First-principles data

rev-vdW-DF2 gives the band of the Si-O stretch of O bonded to Hf and Si (mixed with the Hf-O stretch of O bonded to Hf and Si; one mode per cell) at the reacting site after the step O-H* + HfI4 → O-HfI3* + HI on α-cristobalite SiO2(101) with 4.9 single silanols per nm² (1.6 nm² cell) (remark: not checked against measurements; the product may have lower forms) an integrated IR absorption intensity per cell, polarised along the surface normal of 420 km/mol.